Within DFT-PBE, the orthorhombic ZrNiSi$_2$ (100) surface in Pmn2$_1$, orthorhombic (film 9.7 angstroms in thickness) is found to have a ⟨d$_{NN}$⟩ of 2.441 Å, a film thickness t from the outermost nuclear positions of 8.031 Å and a shortest nearest-neighbor distance of 2.300 Å.

Within PBE+D3(BJ), an atomically thin sheet of monoclinic ordered BiSbSe$_{1.5}$Te$_{1.5}$ in Cm, monoclinic (3 layers thick) is found to have a ⟨d$_{NN}$⟩ of 2.920 Å, a thickness t measured between outermost atomic centres of 27.01 Å and a mean interlayer d-spacing of 9.796 Å.